Calculated properties

Compound	Symmetry	Functional	Density of states at the Fermi energy [per eV per atom]
tetragonal Ir₂SmSi₂	P4/nmm	r²SCAN	0.46
Mn2Si	Immm	r²SCAN	0.49
trigonal IrPtCoO₆	P3̄1c	r2SCAN+U	0.15
Li2PuN2	P-3m1	r²SCAN	0.15
tetragonal Co₄LaNaP₄	P4/mmm	r²SCAN	0.52
tetragonal Ir₂VTa	P4/mmm	r²SCAN	0.49
tetragonal ScLa	P4/mmm	r²SCAN	1.11
tetragonal ZnNi₂MnN	P4/mmm	r²SCAN	0.44
Zr3NbSe8	R-3m	r2SCAN+rVV10	0.25
Mn2FeInC	P4/mmm	r²SCAN	0.22
cubic Laves phase Ni₂Gd	-	r²SCAN	0.38
monoclinic Sn₄Zn₂Ca₃	C2/m	r²SCAN	0.18